DFT results

Calculations on AlGa2Ca4(10-11) in No. 166 (13.1 Å film) with PBEsol+D3(BJ) (remark: doubtful: it includes the strain energy of another functional's geometry) yield a surface energy per unit area of 1.1 J/m².